1. Na4UO5 [I4/m]: HISS+SOC computed band-gap energy 4.81 eV
2. (11-20)-oriented NaRhSe2 surface [R-3m], film thickness 3.8 Å: TM computed band-gap energy 0.00 eV
3. Ga2Se3 [C2/m]: HSE06+D3(BJ) computed band-gap energy 2.00 eV [experimental value: Ga2Se3 (phase not stated): band gap 2.0 eV]
4. Ba2Ca2Ag4TeS3F4 [I4mm]: hybrid DFT (HSE06) computed band-gap energy 2.06 eV
5. Lu2SnCl2 [P-3m1], sheet, 1 layer: DFT (r2SCAN) computed band-gap energy 0.00 eV
6. BaAu2SnSe4 [I222]: GW (G0W0 from r²SCAN) computed band-gap energy 1.80 eV
7. (100)-oriented ordered SnSi1.5Ge1.5C surface [I-4m2], film thickness 3.7 Å: hybrid DFT (HSE06) computed band-gap energy 0.00 eV
8. (100)-oriented BaMg2As2 surface [I4/mmm], film thickness 17.2 Å: hybrid DFT (HSE06) computed band-gap energy 1.00 eV